Task: estimate the r²SCAN result for a spinel MgSc2Se4(110) slab (Fd-3m) (a half layer of Se termination above a half layer of Sc, a half layer of Se and MgScSe2, from the bulk band edges).
Answer: ionization potential 6.16 eV

Q: What does r²SCAN with HSE06 band edges give for an interstitial lithium atom (Li_{i}) in O9P2Ti2 (P-1) (remark: further charges may be stable)?
A: The unpaired electrons (charge +1) is 0.00 and the unpaired electrons (charge 0) is 1.

Task: estimate the r²SCAN with HSE06 band edges result for AgZnPS4 (Pna21).
Answer: p type limit above valence band 0.43 eV and n type limit below conduction band 1.76 eV

Task: estimate the r²SCAN with HSE06 band edges result for a strontium-site vacancy (V_{Sr}) in Ga2P4Sr3 (C2/c) (at (0.12, 0.37, 0.54), Wyckoff 8f, defect E_form minimized over allowed chemical potentials) (remark: further charges may be stable).
Answer: formation energy with Fermi level in mid gap 1.04 eV

Q: What does PBE0 give for the germanium–zirconium complex (Ge_{Al}–Zr_{Al}) in alpha-Al2O3 (remark: some electrons of Ge_Al–Zr_Al(-3) may be the host's own; some electrons of Ge_Al–Zr_Al(-4) may be the host's own; Ge_Al–Zr_Al(-4) may not be converged; the host may rearrange around Ge_Al–Zr_Al(-4))?
A: The transition level above valence band (-3/-4) is 8.42 eV.

Task: estimate the HSE06 result for the lanthanum–magnesium complex (La_{Zr}–Mg_{Hf}) in HfO4Zr (Pc) (ordered alloy).
Answer: binding energy (positive if they attract) (Fermi level at mid-gap) -0.19 eV and binding energy (positive if they attract) (Fermi level at the conduction band's bottom) -0.19 eV

Task: estimate the r²SCAN with HSE06 band edges result for a silicon-for-aluminum substitution (Si_{Al}) in Al3O8Pb2Sm (Pn-3m) (remark: further charges may be stable; The perfect crystal gains by a distortion that a defect or a carrier set off in another calculation, so it is probably unstable at 0 K, and these numbers are for the undistorted form).
Answer: unpaired electrons (charge +1) 0.00 and unpaired electrons (charge 0) 1

Task: estimate the r²SCAN result for a theta-Al2Cu(101) slab (I4/mcm) (Al termination above Cu).
Answer: tensile surface stress averaged over directions 1.2 N/m

Task: estimate the r²SCAN+rVV10 result for a Ba2Bi2OZn2(10-10) slab (P63/mmc) (Ba (out of 4 Ba) termination above Zn2O (out of Zn2Bi2O), 2 Bi (out of Zn2Bi2O), 3 Ba (out of 4 Ba) and Zn2Bi2O).
Answer: work function 2.20 eV

Task: estimate the HSE06 result for an oxygen-site vacancy (V_{O}) in Al2CaF2O8Sr5 (Fmm2) (on the 8c site with fractional coordinates (0, 0.15, 0.48)) (remark: further charges may be stable).
Answer: transition level above valence band (+2/0) 3.39 eV and transition level below conduction band (+2/0) 2.60 eV

Q: What does HSE06 give for an aluminum-for-zinc substitution (Al_{Zn}) in As2O9Zn4 (P21/c) (crystallographic site 4e, x/a = 0.4, y/b = 0.02, z/c = 0.85)?
A: The transition level above valence band (+1/-1) is 3.61 eV and the transition level below conduction band (+1/-1) is 0.19 eV.

Task: estimate the HSE06 result for N on O's site in orthorhombic Ba2SiO4 (Pnma) (site 4c at 0.49 0.25 0.58).
Answer: transition level above valence band (+2/+1) 1.58 eV, transition level below conduction band (+2/+1) 4.85 eV, transition level above valence band (+1/0) 1.91 eV, transition level below conduction band (+1/0) 4.52 eV, transition level above valence band (0/-1) 2.70 eV and transition level below conduction band (0/-1) 3.73 eV